According to PBE0-D3(BJ), the gas-phase reaction Rh(MeCp)(chd) → Rh(chd) + MeCp (chd: 1,3-cyclohexadiene) has a shortest Rh-C distance to the leaving group in the reactant geometry of 2.191 Å, a d_max(Rh-C) to the leaving ligand in the reactant of 2.265 Å, a total Mayer-Wiberg bond order to the leaving ligand of 1.15, a Q_Bader(L), L = leaving ligand, reactant geometry of -0.25 e and an unrelaxed electronic dissociation energy of 484 kJ/mol.